{"formula": "stack of SiO2 on Si3N4", "case": "at interface 2", "xc": "r2SCAN meta-GGA", "remark": "one small model of the interface; the same calculation in HSE06 missed its lab check", "valence band offset, VBM of amorphous Si₃N₄ minus VBM of amorphous SiO₂ [eV]": 2.10, "conduction-band discontinuity ΔEc, amorphous SiO₂ minus amorphous Si₃N₄ [eV]": 0.71}
{"formula": "pristine (110) facet of W", "case": "ordered monolayer of the alkyne C20H38 (R-C≡CH → RCC* + ½ H2, R = octadecyl), 3.54 molecules per square nanometre, with 1 in the computational cell", "xc": "r2SCAN+rVV10 on rev-vdW-DF2 geometries", "remark": "this kind of calculation missed its lab check; such changes were mostly too negative", "work function change upon coating [eV]": -1.19}
{"formula": "gas-phase dissociative electron attachment e⁻ + SiCl2(OEt) → SiCl(OEt) + Cl⁻", "xc": "B2GP-PLYP-D3(BJ)//ωB97X-D3(BJ)", "remark": "not checked against measurements", "0 K thermochemical threshold energy [eV]": -0.83}
{"formula": "NH2 adsorbed on Mo(110) precovered with 7.1 CO per nm²", "case": "1.12 nm² cell", "xc": "optB88-vdW//rev-vdW-DF2", "remark": "the same calculation in rev-vdW-DF2 missed its lab check on clean surfaces", "formation energy ΔEf with respect to gaseous NH₃ and H₂ [eV]": -1.38, "coverage-induced change in adsorption energy from the clean surface (positive if weaker) [eV]": -0.11}
{"formula": "Hf(NEtMe)4 adsorbed on amorphous Al2O3 with 7.2 OH per nm²", "case": "adsorbed as the whole molecule, 0.45 per square nanometre", "xc": "HSE06-D3//r2SCAN+rVV10", "remark": "not checked against measurements; one small patch, and a learned potential made the glass; the surface is metastable, as it has a lower form; at best metastable, as a reacted form is lower in r2SCAN+rVV10", "adsorption energy (negative if bound) [eV]": -1.91}
{"formula": "gaseous FeCl(CO)3⁻", "case": "anion of: tricarbonylchloroiron", "xc": "ωB97M-V//ωB97X-D3(BJ)", "ground-state spin multiplicity (2S + 1)": 3}
{"formula": "rutile TiO₂ with 2 Ti replaced by Ga and 2 by Ta in a supercell of 8 formula units", "case": "lowest-energy configuration found, relaxed to zero stress, space group Cm", "xc": "HSE06 on r2SCAN+rVV10 geometries", "remark": "not checked against measurements", "calculated band gap [eV]": 3.71}
{"formula": "reaction Ru(CH3C(O)CHC(CH2)O)(acac)2* → Ru(acac)2* + CH3C(O)CHC(CH2)O* on Ru(0001)", "case": "acac: acetylacetonate", "xc": "RPBE//rev-vdW-DF2", "remark": "close to its periodic image, so may depend on the cell's size; the barrier may be too low, as DFT didn't follow the whole path", "activation energy (Ea) relative to the adsorbed reactant state [eV]": 0.37}